Calculated properties

formula, symmetry, functional, result, expt.
cubic ZrB12, Fm-3m, SCAN, lattice parameter a 7.378 angstrom, a = 7.388 Å (D2_f (UB12 type))
orthorhombic K2CrO4, Pnma, r2SCAN+D3, highest zone-center phonon frequency with LO-TO splitting 994 cm^-1, -